Simulation summary

With DFT-HSE06, we obtain for Ni substitution at Mo paired with a neighbouring H adatom, free-standing 2D 2H-MoS$_2$ (remark: such sites, shapes and spins missed their lab check) a d$_{NN}$(Ni–S), q = 0 of 2.20 Å, a Bader charge of Ni for the defect in charge state 0 of 0.52 e, a d$_{NN}$(H–S), q = 0 of 1.35 Å, a Δz of H above the outermost atomic plane (q = 0) of 1.15 Å, a Bader charge of H for the defect in charge state 0 of 0.01 e and a net spin magnetic moment (q = -1) of 0.0 μB.